With r2SCAN, we obtain for an O atom (bonded to 2 In and 2 Zn; 2.70 Å from the defect) at interstitial H (charge -1; as H on metal; nearest metals Zn at 1.7 Å, Zn at 1.9 Å, In at 2.3 Å, Zn at 2.5 Å and Zn at 3.1 Å) in a-In–Ga–Zn–O with cation ratio In:Ga:Zn = 5:1:6 (remark: not checked against measurements; a learned potential made the glass; usually not the lowest form at this charge; includes a lasting rearrangement of the glass; without the cell's charged background, about 0.2 eV higher per unit of positive charge; with the core hole its sign may differ) an O 1s XPS binding energy shift (initial-state approximation) referenced to the mean of all O sites in the defect-free film of 0.01 eV and an O 1s binding energy shift in the initial-state approximation, relative to the same atom without the defect of 0.17 eV.

Calculations on an O atom (bonded to 3 Ga; 2.49 Å from the defect) at interstitial H (charge -1; as H on metal; nearest metals In at 1.8 Å, In at 2.2 Å, In at 2.5 Å, Ga at 3.0 Å and Ga at 3.2 Å) in amorphous indium gallium oxide with an atomic In:Ga ratio of 1:1 with r2SCAN (remark: not checked against measurements; a learned potential made the glass; usually not the lowest form at this charge; without the cell's charged background, about 0.2 eV higher per unit of positive charge; with the core hole its sign may differ) yield an O 1s XPS binding energy shift (initial-state approximation) referenced to the mean of all O sites in the defect-free film of -0.01 eV and an O 1s binding energy shift in the initial-state approximation, relative to the same atom without the defect of -0.17 eV.

Calculations on an O atom (bonded to 1 Ga and 2 Zn; 3.89 Å from the defect) at an O vacancy holding two H (charge +2; as one H on metal and a hydroxyl; the missing O was bonded to 1 Ga and 3 Zn; nearest metals Ga at 1.7 Å, Zn at 2.1 Å, Zn at 2.3 Å, Zn at 2.9 Å and Ga at 3.4 Å) in amorphous gallium zinc oxide with an atomic Ga:Zn ratio of 1:2 with r2SCAN (remark: not checked against measurements; a learned potential made the glass; without the cell's charged background, about 0.2 eV higher per unit of positive charge; with the core hole its sign may differ) yield an O 1s XPS binding energy shift (initial-state approximation) referenced to the mean of all O sites in the defect-free film of -0.08 eV and an O 1s binding energy shift in the initial-state approximation, relative to the same atom without the defect of 0.00 eV.

Calculations on an O atom (bonded to 3 In and 1 Ga; 3.25 Å from the defect) at an O vacancy (charge +2; the missing O was bonded to 2 In and 1 Ga; nearest metals Ga at 1.3 Å, In at 2.4 Å, In at 2.5 Å, Zn at 2.9 Å and In at 3.3 Å) in a-In–Ga–Zn–O with cation ratio In:Ga:Zn = 10:1:1 with r2SCAN (remark: not checked against measurements; a learned potential made the glass; includes a lasting rearrangement of the glass; without the cell's charged background, about 0.2 eV higher per unit of positive charge; with the core hole its sign may differ) yield an O 1s XPS binding energy shift (initial-state approximation) referenced to the mean of all O sites in the defect-free film of -0.29 eV and an O 1s binding energy shift in the initial-state approximation, relative to the same atom without the defect of -0.47 eV.

With r2SCAN, we obtain for an O atom (bonded to 2 Ga and 1 Zn; 2.89 Å from the defect) at interstitial H (charge -1; as a hydroxyl; nearest metals Zn at 2.5 Å, Zn at 2.6 Å, Zn at 3.0 Å, Ga at 3.0 Å and Zn at 3.2 Å) in amorphous gallium zinc oxide with an atomic Ga:Zn ratio of 1:1 (remark: not checked against measurements; a learned potential made the glass; metals trap two of the electrons; without the cell's charged background, about 0.2 eV higher per unit of positive charge; with the core hole its sign may differ) an O 1s XPS binding energy shift (initial-state approximation) referenced to the mean of all O sites in the defect-free film of 0.09 eV and an O 1s binding energy shift in the initial-state approximation, relative to the same atom without the defect of -0.10 eV.

Calculations on an O atom (neighbours Ga at 1.80 Å (which has 4 O), Ga at 1.97 Å (5 O), Zn at 2.03 Å (4 O), Zn at 2.49 Å (5 O); 2.17 Å from the defect) at an O vacancy (charge +2; the missing O was bonded to 2 Ga and 2 Zn; nearest metals Ga at 2.1 Å, Zn at 2.2 Å, Zn at 2.5 Å, Ga at 2.6 Å and Ga at 3.4 Å) in a-In–Ga–Zn–O with cation ratio In:Ga:Zn = 1:2:1 with r2SCAN (remark: not checked against measurements; a learned potential made the glass; without the cell's charged background, about 0.2 eV higher per unit of positive charge; with the core hole its sign may differ) yield an O 1s XPS binding energy shift (initial-state approximation) referenced to the mean of all O sites in the defect-free film of 0.54 eV and an O 1s binding energy shift in the initial-state approximation, relative to the same atom without the defect of 0.87 eV.

Calculations on an O atom (bonded to 1 In, 1 Ga and 1 Zn; 2.74 Å from the defect) at two interstitial H from a split H2 (charge 0; as one H on metal and a hydroxyl; the metals nearest to either H are Zn at 1.7 Å, In at 2.1 Å, Zn at 2.5 Å, Zn at 2.5 Å and In at 2.7 Å) in amorphous InGaZnO4 (cooled at 270 K/ps) with r2SCAN (remark: not checked against measurements; a learned potential made the glass; with the core hole its sign may differ) yield an O 1s XPS binding energy shift (initial-state approximation) referenced to the mean of all O sites in the defect-free film of 0.01 eV and an O 1s binding energy shift in the initial-state approximation, relative to the same atom without the defect of -0.35 eV.

With r2SCAN, we obtain for an O atom (bonded to 2 Ga and 1 Zn; 3.08 Å from the defect) at interstitial H (charge -1; as H on metal; nearest metals In at 1.7 Å, Zn at 2.7 Å, Zn at 2.9 Å, Ga at 3.3 Å and Ga at 3.8 Å) in a-In–Ga–Zn–O with cation ratio In:Ga:Zn = 2:3:1 (remark: not checked against measurements; a learned potential made the glass; usually not the lowest form at this charge; includes a lasting rearrangement of the glass; without the cell's charged background, about 0.2 eV higher per unit of positive charge; with the core hole its sign may differ) an O 1s XPS binding energy shift (initial-state approximation) referenced to the mean of all O sites in the defect-free film of 0.46 eV and an O 1s binding energy shift in the initial-state approximation, relative to the same atom without the defect of -0.07 eV.